DFT results

With DFT (r2SCAN), we obtain for an O atom (bonded to 1 In, 1 Ga and 2 Zn; to 1 In, 1 Ga and 1 Zn without the defect; 3.53 Å from the defect) at interstitial H (charge -1; as a hydroxyl; nearest metals Zn at 2.5 Å, Ga at 2.8 Å, In at 2.9 Å, Zn at 3.0 Å and Ga at 3.1 Å) in amorphous InGaZnO4 generated with a cooling rate of 270 K/ps (remark: not checked against measurements; a learned potential made the glass; metals trap two of the electrons, and in HSE06 such forms are almost never as stable as charge +1; includes a lasting rearrangement of the glass; without the cell's charged background, about 0.2 eV higher per unit of positive charge; with the core hole its sign may differ) an initial-state O 1s core-level shift (CLS) from the mean O binding energy in the defect-free film of -0.07 eV and an initial-state contribution to the O 1s binding energy shift, referenced to the same atom with no defect present of 0.01 eV.